AgBI₄ (Cc, no. 9), anion: I / r2SCAN+rVV10 / hydrolysis reaction energy ΔE for HI generation: -0.91 eV per H₂O